{"compound": "gas-phase ligand exchange GeCl4 + Al(N(CH3)2)3 → GeCl3N(CH3)2 + Al(N(CH3)2)2Cl", "method": "ωB97X-D3(BJ)", "interatomic distance R(Ge-N) of the newly created bond in the first product [Å]": 1.80, "Mayer bond order (MBO) of the newly formed Ge–N bond in the first product": 1.08, "Hirshfeld atomic charge of germanium in product 1 [e]": 0.45, "d(Al–Cl) of the new bond in the second product [Å]": 2.10, "Mayer bond order of the new Al-Cl bond in the second product": 1.13, "Hirshfeld charge at the Al center of the second product [e]": 0.57}